optPBE-vdW run on CaLaYAg (P4mm) (remark: without LO-TO splitting) finished: highest phonon wavenumber at q = 0 (without LO–TO splitting) = 144 cm-1
r²SCANh run on AlP (P42/mnm) finished: calculated minimum direct band gap = 2.705 eV; vs experiment: AlP (zincblende, F-43m): smallest direct gap = 3.62 eV (300 K, excitonic gap, photoluminescence)
HSE06 run on rhombohedral ordered MgAl0.5In1.5O4 (#166), fixed Mg2AlGa3O8 cell finished: calculated minimum direct band gap = 4.830 eV
rVV10 run on monoclinic ruthenium tetroxide (#15), at a pressure of 6 GPa finished: cell volume per atom = 12 A^3/atom
r²SCAN run on orthorhombic ordered TiAuIn1.5Ga0.5 (#69) finished: ΔH_f = -0.3 eV per atom
rigid-ion Morse (force field) run on α-PbO2-type germania (#60), [010]–[100] shear strain: +4.5% finished: strain energy E_s = 7.114 meV/atom, shear stress = 5.356 GPa
r²SCAN run on trigonal ordered Si0.5Ge0.25Sn0.25 (#156) (remark: doubtful: the gap is so narrow that the bands may be crossed or inverted) finished: calculated bandgap = 0.1 eV
r²SCAN run on Rb3At2IBr3Cl3 (Cm) finished: calculated minimum direct band gap = 2.120 eV